Computed values

DFT-PBEsol gives orthorhombic AgCuAl [Imm2, No. 44] a ΔEf of -0.13 eV atom⁻¹.
r2SCAN+D3(BJ) gives a sheet of HfSn2SSe5 [Cm] (1 layer) a ΔEf of -0.74 eV atom⁻¹.
DFT-r2SCAN gives monoclinic Ta2NbVO10 [Pm, No. 6] (remark: doubtful: it includes the strain energy of another functional's geometry) a ΔEf of -2.74 eV atom⁻¹.
DFT (LDA) gives rhombohedral AlGaO3 [R3c, No. 161] a ΔEf of -2.87 eV atom⁻¹.
WC gives MnNiAs2O6 [R3m] (remark: doubtful: it includes the strain energy of another functional's geometry) a ΔEf of -1.13 eV atom⁻¹.
DFT-PBE gives orthorhombic Ti2AlSi3 [Amm2, No. 38] (remark: doubtful: it includes the strain energy of another functional's geometry) a ΔEf of -0.54 eV atom⁻¹.
PBE+D3(BJ) predicts that monoclinic NbMo2WS3Se5 [Pm, No. 6] has a ΔEf of -0.81 eV atom⁻¹.
DFT-r2SCAN predicts that monoclinic Hf5N5SO [Cm, No. 8] has a ΔEf of -2.11 eV atom⁻¹.